First-principles data

When Zr3Rh2Pd in P4/mmm is calculated with r2SCAN meta-GGA, the absorption of a small sphere in water (400 to 700 nm) is 22 μm²/μm³ and the absorption of a small sphere in water (700 to 1350 nm) is 5.2 μm²/μm³.

We ran r2SCAN+U on MgFe2NbO6 in P1 and found that its hole mass (at 20° from [110]) is 25 m_e.

We ran r2SCAN+rVV10 shifted to the HSE06 gap on BaH2I in Amm2 and found that its refractive index at long wavelengths is 1.92, its electronic permittivity is 3.68, its refractive index at 589 nm is 1.97, its birefringence at long wavelengths is 0.063, its birefringence at 589 nm is 0.064 and its Abbe number is 23.

We ran r2SCAN meta-GGA on MnRuAs2 in Pmn2_1 and found that its volume is 15.7 Å³ per atom.